First-principles data

Formula, System, Functional, Remark, Result
Zn_2 cluster on the clean TiN(100) surface, lowest flat-lying form, r²SCAN+rVV10, -, "shortest Zn-Zn internuclear distance in the cluster 2.65 Å; min. distance to a surface nitrogen atom 2.23 Å; net atomic charge summed over the cluster, Bader method -0.19 e; Hirshfeld-partitioned net spin moment on the supported cluster 0.0 μ_B; cluster–support adhesion energy, E_adh (gas-phase cluster fixed in the adsorbed geometry as reference, positive for binding) 1.21 eV"
Zn_6 cluster on monolayer MoSe2, lowest heaped or upright form, r²SCAN+rVV10, -, "shortest Zn-Zn internuclear distance in the cluster 2.52 Å; min. distance to a surface selenium atom 2.90 Å; net atomic charge summed over the cluster, Bader method 0.40 e; Hirshfeld-partitioned net spin moment on the supported cluster 0.0 μ_B; cluster–support adhesion energy, E_adh (gas-phase cluster fixed in the adsorbed geometry as reference, positive for binding) 1.28 eV"
"Zn_6 on H-terminated Si(100)-(2×1), one H per dimer atom", lowest flat-lying form, r²SCAN+rVV10, a lower flat form between the capping groups may have been missed; the flat form isn't level, "shortest Zn-Zn internuclear distance in the cluster 2.57 Å; min. distance to a surface hydrogen atom 2.13 Å; net atomic charge summed over the cluster, Bader method 0.23 e; Hirshfeld-partitioned net spin moment on the supported cluster 0.0 μ_B; cluster–support adhesion energy, E_adh (gas-phase cluster fixed in the adsorbed geometry as reference, positive for binding) 1.06 eV"
Zn_6/1T-HfS2 (monolayer), lowest flat-lying form, r²SCAN+rVV10, -, "shortest Zn-Zn internuclear distance in the cluster 2.43 Å; min. distance to a surface sulfur atom 2.55 Å; net atomic charge summed over the cluster, Bader method 1.45 e; Hirshfeld-partitioned net spin moment on the supported cluster 0.0 μ_B; cluster–support adhesion energy, E_adh (gas-phase cluster fixed in the adsorbed geometry as reference, positive for binding) 4.52 eV"